First-principles data

Formula; Symmetry; System; Functional; Remark; Result; observed
(11-20) InV4C2Sb surface; P-6m2, no. 187; 4.6 Å film; PBEsol+DMFT; -; calculated energy gap 0.00 eV; -
Pb2O3 (dilead trioxide); P21/c, no. 14; (001) facet, 14.4 Å film; HISS; -; ionization energy 6.54 eV; -
(110) ZnCuHf4 surface; P4/mmm, no. 123; 8.9 Å film; DFT-PBEsol; -; mean density of states in a window of roughly ±0.2 eV centred on E_F 1.095 states/eV per atom; -
MgZrCo; Cmcm; neutral Zr vacancy, 36-atom cell; DFT (r2SCAN); doubtful; total magnetization of the cell 5.598 Bohr magnetons; -
(100) BaCaCdAsBi surface; Cmc21, no. 36; 9.1 Å film; DFT (r2SCAN); -; CBM depth below vacuum 2.88 eV; -
Bi6Sn3SbAs2; C2/m, no. 12; -; DFT (LDA); -; mean density of states in a window of roughly ±0.4 eV centred on E_F 0.546 states/eV per atom; -
(101) PdRb2Br4Cl2 surface; I4/mmm, no. 139; 17.6 Å film; sX-LDA; doubtful: it includes the strain energy of another functional's geometry; surface energy γ 0.11 J/m²; -
La2AsSe; I41/amd, no. 141; -; r2SCAN+SOC; -; cell volume per atom 29.1 Å^3/atom; -
WMoTa2S8; Pmm2, no. 25; -; rVV10; -; calculated energy gap 0.00 eV; -
MgY3Pd2CuAl2; Amm2; (110) surface, 3.8 Å film; hybrid DFT (HSE06); -; mean density of states in a window of roughly ±0.2 eV centred on E_F 0.462 states/eV per atom; -
Lu3In3Te2Se4; P1; -; hybrid DFT (HSE06); -; E_mix (ref. LuInSe2 and LuInTe2, both R3m) 2.985 meV atom⁻¹; -
Ir5Mo4Mg; P4/mmm, no. 123; -; DFT-PBEsol; -; "mean density of states in a window of roughly ±0.2 eV centred on E_F 0.542 states/eV per atom; arithmetic mean of the Voigt and Reuss shear moduli 158.1 GPa; VRH Young's modulus 397.7 GPa; single-crystal elastic constant C11 569.6 GPa; single-crystal elastic constant C12 85.62 GPa; single-crystal elastic constant C13 194.3 GPa"; -
(100) ZnCu2Y surface; Pnma, no. 62; 3.4 Å film; MVS; -; WF 3.80 eV; -
Ti2SbS; R3m; -; DFT (r2SCAN); -; "length of lattice vector a 3.566 Å; c-axis length 19.36 Å"; -
SrZnGa; Imm2; (100) surface, 4.6 Å film; DFT (r2SCAN); -; surface energy γ 0.84 J/m²; -
Ga4In4PSb7; Pm, no. 6; neutral antisite P on the Sb sublattice (site 4 of 7), 32-atom cell, from the pure elements; DFT-PBEsol; -; formation energy E_f -0.15 eV; -
Al3BP2As2; R3m, no. 160; neutral antisite As on the P sublattice (site 1 of 2), 32-atom cell, from the pure elements; SevenNet-0 (machine-learned potential); -; formation energy E_f 0.49 eV; -
Al5InSr4Ba; P-6m2, no. 187; substitutional Sn on the Al site (3-fold site), 1 in 20; optB86b-vdW; -; mean density of states in a window of roughly ±0.4 eV centred on E_F 0.591 states/eV per atom; -
Cd7S2Te5; R3m, no. 160; substitutional Hg on the Cd site (site 6 of 7), 1 in 21; DFT-PBEsol; doubtful: it relaxed to a cell whose proportions differ from the given one's by over 8%; calculated energy of the lowest unoccupied state relative to the highest occupied state 0.096 eV; -
Sr4Mg4GaSiSn2; Pm, no. 6; -; PET-OMAD-S (machine-learned potential); -; formation energy per atom -0.48 eV per atom; -
Cr3Si-type SnMo3; -; substitutional Ta on the Sn site, 1 in 8; hybrid DFT (HSE06); -; mean density of states in a window of roughly ±0.4 eV centred on E_F 0.473 states/eV per atom; -
ZnTi4N3; P63/mmc, no. 194; -; DFT (LDA); -; mean density of states in a window of roughly ±0.4 eV centred on E_F 0.464 states/eV per atom; -
SnKFI2; P21/m, no. 11; substitutional Br on the I site (5-fold site), 1 in 12; r2SCAN+D3(BJ)-ATM; doubtful: it includes the strain energy of another functional's geometry; ΔE_sub -0.41 eV; -
TeSe; P212121; (001) surface, 16.8 Å film; HSE12s; -; calculated energy gap 0.95 eV; bulk Se0.5Te0.5 (alloy, P3121): optical gap = 0.75 eV (approximate, nominal composition, optical absorption)
VZr2CN2; P3m1, no. 156; -; PBEsol+DMFT; -; "highest long-lived on-site d-electron moment in the paramagnetic (PM) phase 0.305 Bohr magnetons; largest instantaneous d-shell magnetic moment 1.803 Bohr magnetons"; -
InNi2O4; I41/amd, no. 141; substitutional Mg on the Ni site, 1 in 8; DFT-PBEsol; -; "mean density of states in a window of roughly ±0.4 eV centred on E_F 0.386 states/eV per atom; electron spin polarization in an energy window around E_F 76.81 %; total magnetization of the cell 9.953 Bohr magnetons; largest atomic spin magnetic moment 1.295 Bohr magnetons"; -
Mo2Y2O7 pyrochlore; -; substitutional Cr on the Mo site, 1 in 8; DFT-PBEsol; -; "mean density of states in a window of roughly ±0.4 eV centred on E_F 0.296 states/eV per atom; electron spin polarization in an energy window around E_F 84.48 %; total magnetization of the cell 16 Bohr magnetons; largest atomic spin magnetic moment 2.542 Bohr magnetons"; -
Al3BN2P2; P3m1; -; vdW-DF-cx; -; mean density of states in a window of roughly ±0.2 eV centred on E_F 0.051 states/eV per atom; -
Al2Ru3Ti; P4/mmm, no. 123; neutral antisite Ru on the Al sublattice, 24-atom cell; r2SCAN+D3(BJ)+SOC; -; mean density of states in a window of roughly ±0.4 eV centred on E_F 0.572 states/eV per atom; -
ordered Mg0.4Cd0.6Te; Imm2, no. 44; -; MACE-MPA-0 (machine-learned potential); -; cell volume per atom 35.9 Å^3/atom; -
Ag2SrTe2; I4/mmm, no. 139; neutral antisite Ag on the Sr sublattice, 25-atom cell; hybrid DFT (HSE06); -; "calculated largest E_g near the Fermi energy 0.694 eV; calculated energy of the lowest unoccupied state relative to the highest occupied state 0.000 eV"; -
InIrY4; F-43m, no. 216; substitutional Co on the Ir site, 1 in 4; DFT (r2SCAN); -; mean density of states in a window of roughly ±0.4 eV centred on E_F 0.788 states/eV per atom; -